MgScNO (Pmma)
functional: MACE-MPA-0 (machine-learned potential)
energy of formation: -2.25 eV/atom

SrAl2Te4 (I422)
functional: DFT-LDA
energy of formation: -0.83 eV/atom

Y3NiIn2Al3 (P-62m)
functional: TM
remark: doubtful: it includes the strain energy of another functional's geometry
energy of formation: -0.55 eV/atom

Y3PtGa3Si2 (P-62m)
functional: r²SCAN+SOC
energy of formation: -0.87 eV/atom